dinickel silicide (Pnma), S bound to the Si vacancy, sulfur with 9 Ni in its first coordination shell
functional: r²SCAN
shortest S-Ni interatomic distance: 2.21 Å
d(S–V_Si) with the vacancy at the nearest ideal Si site: 0.12 Å